DFT results

According to TASK, H interstitial near the o-HfO₂(100)/a-SiO₂ interface (1.5 Å inside a-SiO₂ from interface 2, coordinated by 1 O (q = +1) or by 1 Hf and 1 Si (q = -1)) (remark: one site in one model; one charge is only metastable; the H stays a proton, with its electrons on the stack's own atoms; the same calculation in HSE06 missed its lab check) has a transition level above valence band of orthorhombic HfO2 (+1/0) of 6.10 eV.